Calculated properties

In3Se2S2(010) slab [C2/m], film 5.8 angstroms in thickness by r2SCAN+D3(BJ)-ATM → surface energy 0.6 J/m²
Ta2NiAl3(10-10) slab [P63/mmc], film 8.8 angstroms in thickness by EAM (force field) → surface energy 1.4 J/m²
NaCl-type cerium(III) nitride(110) slab, film 3.5 angstroms in thickness by DFT (r2SCAN) → surface energy 1.3 J/m²
Na2Li2SrP2 [R-3m], (11-20) surface, 8.8 Å film by DFT (r2SCAN) → surface energy 0.7 J/m²
Mo2P3As(010) slab [Cm], film 9.4 angstroms in thickness by hybrid DFT (HSE06) (remark: doubtful: it includes the strain energy of another functional's geometry) → surface energy 2.5 J/m²
V5Ge(010) slab [Cmmm], film 6.1 angstroms in thickness by DFT (r2SCAN) → surface energy 3.3 J/m²
BaYIn2(110) slab [P4/mmm], film 8.3 angstroms in thickness by GAM (remark: doubtful: it includes the strain energy of another functional's geometry) → surface energy 0.6 J/m²
Pt2NiCu3(110) slab [C2/m], film 10.1 angstroms in thickness by r2SCAN+rVV10 → surface energy 2.6 J/m²